DFT results

Crystal	Symmetry	System	Method	Remark	Result
SbSeO	-	S substitutional on Sb (S_{Sb}) in a sheet, 1-in-10 replacement	HSEsol	doubtful: the cell isn't fully relaxed	conduction band minimum below the vacuum level 4.24 eV
Ca5In	P4/mmm	-	HSE06	-	DOS within ~0.4 eV of EF 0.711 states/eV per atom